Compound & Symmetry & System & Functional & Remark & Mean electron mass [m_e] & experiment \\
\hline
Ba2CaSe4Sr & #10 & - & r²SCAN & doubtful & 0.41 & - \\
Ca2Cl2S & #166 & - & rev-vdW-DF2 & - & 0.81 & - \\
AgBaCuO2 & #15 & - & r²SCAN & - & 1.28 & - \\
Ge6Se8Sn & #148 & - & LDA & - & 0.81 & - \\
La3Au3AsP2H3 & R3 & - & r²SCAN & - & 0.22 & - \\
AlCu2InTe4 & #121 & - & PBEsol & doubtful & 0.05 & - \\
Bi4O10SiSn & #8 & - & SCAN & - & 0.68 & - \\
AgB2C8CuN8 & #216 & - & revTPSS & - & 4.21 & - \\
Br2NbSe2 & #12 & 2D form, 2 ML & r²SCAN+D3(BJ)-ATM & - & 1.24 & - \\
Mg4O8TiZr & #2 & - & AM05 & doubtful & 3.07 & - \\
PbS5Sr4 & #139 & - & optB86b-vdW & - & 0.23 & - \\
CaRb2SSe3Zn2 & #8 & - & LDA & - & 0.21 & - \\
AlP3Sc2 & #21 & - & r²SCAN+rVV10 & - & 2.08 & - \\
tellurium disulfide & #5 & 2D form, 1-layer & LDA & - & 0.62 & - \\
CsO2Tl & #166 & - & r²SCAN & - & 0.32 & - \\
BrCl6CuK2 & #139 & - & r²SCAN & - & 0.29 & - \\
GaIn3La4O12 & #2 & - & r²SCAN & - & 0.49 & - \\
Al2Se5 & #12 & 2D form, 2 ML & rVV10 & - & 0.26 & - \\
SrMg4O5 & C2/m & - & PBEsol & - & 0.34 & - \\
zinc telluride & #166 & - & PBEsol+D3(BJ) & - & 0.13 & ZnTe (cubic, F-43m): electron mass 0.122 m_e \\
CaCdO4SnZn & #6 & - & PBEsol & - & 0.40 & - \\
IMgSbSe2 & #12 & - & r²SCAN & - & 0.34 & - \\
BaCa2MgO8Sn2 & #147 & - & r²SCAN & - & 0.41 & - \\
AgAlSe4Si & #82 & - & LDA & - & 0.19 & - \\